First-principles data

## HfZrO4 [P-1], Al replacing Hf, ordered alloy
r2SCAN with HSE06 band edges results
remark: this method missed its lab check
most positive stable charge state: 1 e
lowest stable defect charge state: -1 e

## FeSi-type RuSi [P213], I on Si's site
r2SCAN with HSE06 band edges results
remark: a further charge may be stable; this method missed its lab check
most positive stable charge state: 3 e
lowest stable defect charge state: 1 e

## Dy2O3 [Ia-3], P on Dy's site, on the 8a site with 6 O neighbours at a mean 2.28 Å
DD-RSH-CAM results
remark: a further charge may be stable
most positive stable charge state: 2 e
lowest stable defect charge state: 0.00 e

## wurtzite CdSe [P63mc], Hf replacing Cd
HSE06 results
remark: a further charge may be stable
most positive stable charge state: 2 e
lowest stable defect charge state: 0.00 e

## baddeleyite-type HfO2, Cr replacing Hf
HSE06 results
remark: a charge may not be stable; this method missed its lab check
most positive stable charge state: 2 e

## tetragonal PbTiO3 [P4mm], S on O's site, on the 1b site with 1 Ti neighbours at a mean 1.76 Å
HSE06 results
remark: a further charge may be stable
most positive stable charge state: 6 e
lowest stable defect charge state: 0.00 e

## cubic Y2O3 [Ia-3], As replacing Y, Wyckoff 8a site, 6-fold coordinated by O, mean neighbour distance 2.28 Å
HSE06 results
most positive stable charge state: 2 e
lowest stable defect charge state: -2 e

## zinc-blende GaP [F-43m], Ge on Ga's site
HSE06 results
remark: a lower state may be missing; a further charge may be stable; this method missed its lab check
most positive stable charge state: 1 e

## C [Fd-3m], interstitial Fe
r2SCAN with HSE06 band edges results
remark: a lower state may be missing; a charge may not be stable
most positive stable charge state: 2 e

## h-BN [P63/mmc], Sr replacing B
HSE06 results
remark: not checked against measurements
most positive stable charge state: 1 e
lowest stable defect charge state: -1 e

## cubic BAs [F-43m], interstitial Co
DD-RSH-CAM results
remark: a lower state may be missing; a further charge may be stable; this method missed its lab check
most positive stable charge state: 1 e
lowest stable defect charge state: 0.00 e

## wurtzite CdS [P63mc], As on S's site
r2SCAN+rVV10 with HSE06 band edges results
remark: this method missed its lab check
most positive stable charge state: 3 e
lowest stable defect charge state: -1 e

## AlN, Cr replacing Al
DD-RSH-CAM results
remark: this method missed its lab check
most positive stable charge state: 1 e
lowest stable defect charge state: -2 e

## rhombohedral YOF, As replacing Y
DD-RSH-CAM results
most positive stable charge state: 2 e
lowest stable defect charge state: -2 e

## zinc-blende InAs [F-43m], interstitial C
r2SCAN+rVV10 with HSE06 band edges results
remark: a lower state may be missing; a further charge may be stable; this method missed its lab check
most positive stable charge state: 1 e
lowest stable defect charge state: 0.00 e

## α-GeSe [Pnma], Ru replacing Ge
r2SCAN+rVV10 with HSE06 band edges results
remark: a further charge may be stable
most positive stable charge state: 0.00 e
lowest stable defect charge state: -2 e